Computed values

Task: estimate the r²SCAN+rVV10 result for the reaction N-H* + Ti(C5Me5)(OMe)3 → N-Ti(C5Me5)(OMe)2* + MeOH (first ligand exchange) on (0001)-oriented beta-Si3N4 with surface concentrations of 6.0 NH2/nm2 and 6.0 NH/nm2 (1.50 nm² cell).
Answer: Hirshfeld (stockholder) charge of the reacting H atom in the transition structure 0.07 e, Hirshfeld (stockholder) charge of the reacting Ti atom in the transition structure 0.89 e, Hirshfeld (stockholder) charge of the reacting O atom in the transition structure -0.21 e, highest occupied level of the slab relative to the vacuum level after the reaction and removal of any gaseous product -3.99 eV and slab ε_LUMO referenced to the vacuum level (after the step, any evolved gas removed) -1.46 eV